Fe9Ga(201) slab [P4/m]
functional: DFT (r2SCAN)
specific surface energy: 2.47 J/m2

NbFeAs(100) slab [F-43m], spin polarization neglected
functional: DFT (r2SCAN)
specific surface energy: 2.66 J/m2

Zr2IrAu2In [Amm2], (010) surface
functional: DFT (LDA)
specific surface energy: 1.13 J/m2

CaHf15O31 [P1], (11-3) surface
functional: DFT (r2SCAN)
specific surface energy: 1.19 J/m2